Simulation summary

monoclinic Ag8Al in C2/m; GGA-PBEsol; E_form: -0.05 eV atom⁻¹
V2TiReS8 in Pmm2; HISS; largest atomic spin magnetic moment: 1.112 μ_B